Computed values

Calculations on glassy 75SiO2·25MgO with r2SCAN+rVV10 (remark: a learned potential made the glass; this method failed its lab check; its conductivities tend to be low) yield a Allen-Feldman thermal conductivity at 300 K of 0.979 W/(m K) and a thermal diffusivity at 300 K of 0.517 mm²/s.
With r2SCAN+rVV10, we obtain for glassy 81ZrO2·19Al2O3 (remark: a learned potential made the glass; this method failed its lab check; its conductivities tend to be low) a Allen-Feldman thermal conductivity at 300 K of 1.06 W/(m K) and a thermal diffusivity at 300 K of 0.422 mm²/s.
Calculations on glassy 58.8ZrO2·17.6Bi2O3·23.5TiO2 with r2SCAN+rVV10 (remark: a learned potential made the glass; this method failed its lab check; its conductivities tend to be low) yield a Allen-Feldman thermal conductivity at 300 K of 0.765 W/(m K) and a thermal diffusivity at 300 K of 0.332 mm²/s.
With r2SCAN+rVV10, we obtain for amorphous Al53Y47 oxide (remark: a learned potential made the glass; this method failed its lab check; its conductivities tend to be low) a Allen-Feldman thermal conductivity at 300 K of 0.966 W/(m K) and a thermal diffusivity at 300 K of 0.412 mm²/s.